At the r2SCAN level, oxygen vacancy near the Si4O5N2/Si(001) interface (within non-crystalline Si4O5N2, 4.7 Å from interface no. 1) (remark: one site in one model; one charge is only metastable; the defect moves or rebonds away from this site; its rebonding leaves an atom further out short of a bond; the same calculation in HSE06 missed its lab check) shows a trap energy E_T − E_V for the +2/+1 transition, referenced to the Si valence band of -0.69 eV.

According to r2SCAN+rVV10, a Mo atom (bonded to 2 O and 2 Cl, and to 2 N of the surface) of intact adsorbed MoO2Cl2 on GaN(10-10) with one NH2 on each surface Ga atom and one H on each surface N atom (1.01 nm⁻² coverage) has a length of the shortest molybdenum–oxygen bond of 1.68 Å, a max. Mo-O bond distance of 1.72 Å, a length of the shortest molybdenum–chlorine bond of 2.32 Å, a max. Mo-Cl bond distance of 2.56 Å, a distance from Mo to the nearest surface N atom of 2.22 Å and a d_max(Mo–N_surf) of 2.40 Å.

At the B2GP-PLYP-D3(BJ)//ωB97X-D3(BJ) level, the gas-phase ion-pair formation e⁻ + WO(NMe2)2 → WO(NMe2)⁻ + NMe2⁺ (rearranged) + e⁻ (remark: not checked against measurements; a ground state's spin is unsure) shows a thermochemical threshold at 0 K of 9.05 eV.

According to DD-PBE0 on HSE06 geometries, Pd_Al in alpha-aluminum oxide (charge -2, spin 1/2, about C1 symmetry, nucleus: O with 3 Al at 1.75 to 1.87 Å and 1 Pd at 2.13 Å, 2.13 Å from the atom with the most spin) has a ¹⁷O Fermi contact term of -7.63 MHz, a ¹⁷O anisotropic HFCC A_aniso (A∥ = A_iso + 2A_aniso) of -3.14 MHz, a ¹⁷O nuclear quadrupole coupling e²Qq/h of 2.26 MHz and a spin-up minus spin-down electron count in the atom's Voronoi cell of 0.013 electrons.